Calculations on W substituting for Ru at the Σ3 (112)[1-10] symmetric tilt grain boundary in CsCl-type RuAl (2.29 solute atoms/nm²) with r²SCAN yield a nearest-neighbor W-Ru distance (shortest) of 2.39 Å, a nearest-neighbor W-Al distance (shortest) of 2.64 Å, a Bader charge qB of the W impurity of -0.18 e and a solute-induced expansion normal to the boundary (relative to the clean boundary) of 0.04 Å. With r²SCAN, we obtain for the W-decorated (21-31) twin boundary of hcp-Ru (Ru-site substitution, solute areal density 3.21 nm⁻²) a nearest-neighbor W-Ru distance (shortest) of 2.48 Å, a Bader charge qB of the W impurity of 0.92 e and a solute-induced expansion normal to the boundary (relative to the clean boundary) of 0.05 Å.